First-principles data

At the r²SCAN+rVV10 level, tetragonal (P42/nmc) ZrO2 with Eu on 6.25% of the cation sites and compensating vacancies on 1.56% of the O sites (stress-free, one quasi-random Zr30Eu2O63 cell) shows an average AIM (Bader) charge of Eu of 2.23 e, an average AIM (Bader) charge of Zr of 2.69 e and an average AIM (Bader) charge of O of -1.35 e.